* gaseous WCl5(NH2)⁺, doublet, cation of: amidopentachlorotungsten: ωB97X-D3(BJ) zero-point energy 0.864 eV
* an O vacancy with added NH near the interface of amorphous SiO2 on amorphous InGaZnO4, 1.2 Å into the amorphous InGaZnO4 from interface 2: TASK (remark: one site in one model; shallow levels aren't counted) stable charge across the gap of amorphous InGaZnO4 0.00 e
* vanadium trialuminide (103) in I4/mmm, outer planes as cut: V/Al/Al/Al at depths of 0.0/0.6/1.1/1.7 Å, axes: 3.8 × 3.8 × 8.3 Å: optB88-vdW//rev-vdW-DF2 (remark: not checked against measurements) surface energy (at mid-range chemical potentials) 2.53 J/m²
* aqueous cleavage of the Ga-O bond of [Ga(OH)3-OSi(OH)3]⁻ (a cluster model of a silicate of Ga) by H2O2 (keeping its O-O bond), 3 extra explicit H2O, [etchant] = 1 M, incoming ligand coordinates to the metal first: LC-ωPBE-D3(BJ)/SMD//B3LYP-D4 (remark: this method missed its lab check; includes the metal's uptake of water; the metal may hold too few waters; forms with a further bridge, which can be much lower, were left out) Gibbs energy of the reactant complex relative to the separated reactants (25 °C) 2.3 kJ/mol, Gibbs energy of the first transition state relative to the separated reactants (Ga-O forms and H transfer, 25 °C) 59.1 kJ/mol, Gibbs energy of the first intermediate relative to the separated reactants (with the bond whole and a new group other than water on the metal, 25 °C) 11.3 kJ/mol, Gibbs energy of the second transition state relative to the separated reactants (2 H transfers, 25 °C) 67.9 kJ/mol, Gibbs energy of the second intermediate relative to the separated reactants (with the bond whole and a new group other than water on the metal, 25 °C) 44.2 kJ/mol, Gibbs energy of the third transition state relative to the separated reactants (Ga-O breaks, 25 °C) 50.1 kJ/mol
* O vacancy near the interface of monoclinic HfO2 with its (001) face on amorphous SiO2, 6.0 Å into the amorphous SiO2 from interface 1, total charge 0, reaction: Si-Si + H2 → Si-H + H-Si: HISS (remark: one path at one site in one model; an end point may not be fully relaxed; the path dips below its start; the reactants have a lower arrangement; not checked against measurements) forward barrier 2.65 eV, reaction energy (final less initial state) -0.09 eV
* dipolar dissociation (DD) channel e⁻ + Nb(NH2)2 → [NH2]⁻ + [Nb(NH2)]⁺ + e⁻ (gas phase): B2GP-PLYP-D3(BJ)//ωB97X-D3(BJ) (remark: not checked against measurements) thermochemical threshold energy at 0 K 9.94 eV
* amorphous InGaZnO4, Ga atom (neighbours O at 1.80, 1.85 and 1.90 Å; H at 1.60 Å; nearest metal In at 2.95 Å; 1.6 Å from the defect) at an O vacancy holding one H (charge -1; as H on metal; the missing O was bonded to 2 In and 1 Ga; nearest metals Ga at 2.1 Å, Ga at 2.3 Å, In at 2.6 Å, In at 2.8 Å and In at 3.5 Å): HSE06 on r²SCAN geometries (remark: such values missed their lab check; a learned potential made the glass; it may ionize in a larger cell; metals trap two of the electrons, and in HSE06 such forms are almost never as stable as charge +1) quadrupole coupling C_Q of ⁷¹Ga 22.2 MHz, field-gradient asymmetry η 0.89
* clean Mo(110), ordered monolayer of the amine C6H7N (R-NH2 → RNH2*, R = phenyl), 4.77 molecules per square nanometre, with 2 in the computational cell: rev-vdW-DF2 (remark: this kind of calculation missed its lab check) monolayer thickness (from the uncoated surface's top atom to the molecules', not counting H) 6.1 Å